Sr2Rh2GeSi in P4mm, -3% equibiaxial strain in (001), other strain components zero; DFT-r2SCAN; average nearest-neighbor distance 2.637 Å; shortest Rh nearest-neighbour distance 2.338 Å; maximum distance from Rh to its first-shell neighbors 2.438 Å
MgTaAg6 in P4/mmm, using the MgTaPd6 cell parameters; DFT-PBEsol; average nearest-neighbor distance 2.753 Å; mean Ag-site bond distance (CN = 12) 2.763 Å
Zr2C3 in Cmcm, on the lattice of Zr2B3; DFT-r2SCAN; average nearest-neighbor distance 1.906 Å; C-site bond distance averaged over the first neighbor shell 2.053 Å
UNi4Al in F-43m, +3% biaxial strain in the (001) plane, other dimensions held; DFT-r2SCAN; average nearest-neighbor distance 2.559 Å; shortest Al nearest-neighbour distance 2.835 Å; maximum distance from Al to its first-shell neighbors 3.011 Å
Pd3Te8 in R-3, +2.4% uniaxial strain along [0001], other dimensions held; DFT-r2SCAN; average nearest-neighbor distance 2.697 Å; shortest Te nearest-neighbour distance 2.680 Å; maximum distance from Te to its first-shell neighbors 3.240 Å
WMo3N4 in C2/m, +2% strain along the [001] axis, no transverse cell relaxation; DFT-r2SCAN; average nearest-neighbor distance 2.170 Å; shortest N nearest-neighbour distance 2.154 Å; maximum distance from N to its first-shell neighbors 2.252 Å
Sn7Se5Te2 in R-3m, [0001]–[1-100] shear strain: +1.12%; DFT-r2SCAN; average nearest-neighbor distance 3.039 Å; shortest Te nearest-neighbour distance 3.145 Å; maximum distance from Te to its first-shell neighbors 3.168 Å
BaSrZrTaO6 in P4/nmm, [001]–[110] shear strain: +1.5%; DFT-r2SCAN; average nearest-neighbor distance 2.189 Å; maximum distance from Ba to its first-shell neighbors 2.970 Å
B3N2As in R32, -2.25% equibiaxial strain in (0001), other strain components zero; r2SCAN+rVV10; average nearest-neighbor distance 1.529 Å; shortest N nearest-neighbour distance 1.423 Å; maximum distance from N to its first-shell neighbors 1.439 Å
MgAl2PbO6 in R3, using the MgAl2GeO6 cell parameters; DFT-r2SCAN; average nearest-neighbor distance 1.857 Å; mean Pb-site bond distance (CN = 6) 2.145 Å
Pt5SSe4Te5 in P3m1, +1% equibiaxial strain in (0001), other strain components zero; r2SCAN+D3(BJ); average nearest-neighbor distance 2.609 Å; shortest Se nearest-neighbour distance 2.559 Å; maximum distance from Se to its first-shell neighbors 2.593 Å
Nb4InGaC2 in P-6m2, -2.4% equibiaxial strain in (0001), other strain components zero; DFT-r2SCAN; average nearest-neighbor distance 2.343 Å; shortest Ga nearest-neighbour distance 2.784 Å; maximum distance from Ga to its first-shell neighbors 3.084 Å
SnTe in Pnma, [010]–[001] shear strain: +5.4%; r2SCAN+rVV10; average nearest-neighbor distance 2.954 Å; shortest Sn nearest-neighbour distance 2.954 Å; maximum distance from Sn to its first-shell neighbors 2.989 Å
Hg2Mg5S4Se3 in R3m, +4.5% biaxial strain in the (11-20) plane, other dimensions held; DFT-HSE06; average nearest-neighbor distance 2.587 Å; shortest S nearest-neighbour distance 2.531 Å; maximum distance from S to its first-shell neighbors 2.651 Å
CsSr2BiO5 in Immm, using the RbSr2BiO5 cell parameters; DFT-HSE06; average nearest-neighbor distance 2.286 Å; mean Cs-site bond distance (CN = 10) 3.186 Å
CaPb2Te3 in P-3m1, using the SrPb2Te3 cell parameters; DFT-HSE06; average nearest-neighbor distance 3.282 Å; mean Ca-site bond distance (CN = 6) 3.262 Å
Nb11Mo in Immm, using the V11Mo cell parameters; DFT-r2SCAN; average nearest-neighbor distance 2.585 Å; Nb-site bond distance averaged over the first neighbor shell 2.680 Å
CaBAsO5 in P3121, on the lattice of CaBPO5; DFT-r2SCAN; average nearest-neighbor distance 1.632 Å; mean As-site bond distance (CN = 4) 1.680 Å
Hf3V2C3N2 in I4/mmm, using the Hf3Nb2C3N2 cell parameters; DFT-PBEsol; average nearest-neighbor distance 2.134 Å; mean V-site bond distance (CN = 6) 2.219 Å
Y2Ni2Zn in Immm, +0.75% shear strain between [100] and [010]; DFT-r2SCAN; average nearest-neighbor distance 2.615 Å; shortest Y nearest-neighbour distance 2.806 Å; maximum distance from Y to its first-shell neighbors 3.501 Å
Rh5Pt in P-62m, using the Pd5Pt cell parameters; DFT-r2SCAN; average nearest-neighbor distance 2.734 Å; mean Rh-site bond distance (CN = 12) 2.770 Å
Fe2PtB2 in P4/mbm, on the lattice of Fe2NiB2; DFT-PBEsol; average nearest-neighbor distance 1.955 Å; mean Pt-site bond distance (CN = 4) 2.134 Å
LiIO3 in P63, +2% strain along the [0001] axis, no transverse cell relaxation; DFT-PBEsol; average nearest-neighbor distance 1.881 Å; shortest I nearest-neighbour distance 1.832 Å; maximum distance from I to its first-shell neighbors 1.832 Å
YI3, sheet, on the lattice of NpI3; DFT-PBEsol; average nearest-neighbor distance 3.081 Å; vertical distance between the top and bottom atoms 4.666 Å; mean Y-site bond distance (CN = 8) 3.162 Å
Cd4HgS5 in R-3m, using the Pb4HgS5 cell parameters; DFT-r2SCAN; average nearest-neighbor distance 2.931 Å; mean Cd-site bond distance (CN = 6) 2.930 Å
Pd2AuTe6 in P-31m, +2.4% equibiaxial strain in (0001), other strain components zero; DFT-r2SCAN; average nearest-neighbor distance 2.769 Å; shortest Au nearest-neighbour distance 2.880 Å; maximum distance from Au to its first-shell neighbors 2.880 Å
Hf3TiS8, sheet, on the lattice of Hf3TiSe8; DFT-r2SCAN; average nearest-neighbor distance 2.527 Å; vertical distance between the top and bottom atoms 2.803 Å; mean S-site bond distance (CN = 3) 2.549 Å
Ti3S4Te2 in C2/m, on the lattice of Hf3S4Te2; r2SCAN+D3(BJ); average nearest-neighbor distance 2.486 Å; Ti-site bond distance averaged over the first neighbor shell 2.547 Å
BaCa5O6 in C2/m, using the BaSr5O6 cell parameters; DFT-HSE06; average nearest-neighbor distance 2.458 Å; mean Ca-site bond distance (CN = 6) 2.590 Å
Sn2S3Se in C2/m, using the Zr2S3Se cell parameters; rev-vdW-DF2; average nearest-neighbor distance 2.594 Å; mean Sn-site bond distance (CN = 6) 2.618 Å
Pd7Tl in Fm-3m, on the lattice of Pd7Al; DFT-r2SCAN; average nearest-neighbor distance 2.750 Å; mean Tl-site bond distance (CN = 12) 2.750 Å
LuB2C2 in P4/mbm, [110]–[001] shear strain: +4.5%; DFT-r2SCAN; average nearest-neighbor distance 1.725 Å; shortest Lu nearest-neighbour distance 2.577 Å; maximum distance from Lu to its first-shell neighbors 2.744 Å